Computed values

1. ordered In$_{0.5}$Ga$_{0.5}$Se (P$\bar{6}$m2), +1.6% biaxial strain in the (0001) plane, other dimensions held: PBEsol+D3(BJ) mean electron mass 0.07 m_e
2. ordered MoSe$_{0.5}$Te$_{1.5}$ (P3m1), -2.25% biaxial strain in the (0001) plane: PBE+D2 mean electron mass 0.41 m_e
3. Ca2H3PO6 (P-62m): r2SCAN meta-GGA mean electron mass 0.59 m_e
4. In$_2$N$_7$Sc$_5$ (C2/m), -1.5% biaxial strain in the (001) plane: r2SCAN meta-GGA mean electron mass 0.41 m_e
5. GeHfMg$_2$O$_6$ (R3): GGA-PBE mean electron mass 0.43 m_e
6. Ag5Ti2F13 (C2/m), +1.5% biaxial strain in the (001) plane, other dimensions held: RPBE (remark: doubtful) mean electron mass 3.05 m_e
7. CO$_4$Si (P2$_1$): r2SCAN meta-GGA mean electron mass 0.55 m_e
8. zirconium germanate (R$\bar{3}$m), +3.6% shear strain between [1-100] and [0001]: GGA-PBEsol mean electron mass 0.80 m_e
9. SnSi5Ge6 (C2), +2% biaxial strain in the (010) plane, other dimensions held: GGA-PBEsol (remark: doubtful: the gap is so narrow that the bands may be inverted) mean electron mass 0.27 m_e
10. BiHf$_2$KO$_6$ (Amm2), at 15 GPa: GGA-PBE (remark: doubtful) mean electron mass 0.99 m_e
11. TiO2(B) (C2/m), +1.2% uniaxial strain along [010]: GGA-PBE mean electron mass 2.13 m_e; vs observed: unstrained TiO2 (anatase, I41/amd): electron mass 1 m_e (smallest effective mass, slightly oxygen-deficient)
12. vacancy-ordered double perovskite cesium hexachlorostannate (Fm$\bar{3}$m), +2.4% uniaxial strain along [001], other dimensions held: GGA-PBEsol mean electron mass 0.57 m_e